[PET-OMat-S (machine-learned potential)] ZnLa2P2Te (P-6m2): lowest optical phonon frequency at Γ (imaginary shown as negative) = 37.57 1/cm
[AM05] CdHgZn2S4 (Cm): lowest optical phonon frequency at Γ (imaginary shown as negative) = 25.13 1/cm
[GGA-PBEsol] GeSi7 (Cm), under biaxial strain of +1.2% in the (001) plane: calculated min. direct gap = 0.761 eV
[GGA-PBE] InGaPAs (Pmm2): lattice parameter a = 4.111 Å, b = 4.138 Å, c lattice constant = 5.886 Å, crystal density = 4.817 g cm⁻³, ⟨d_NN⟩ = 2.486 Å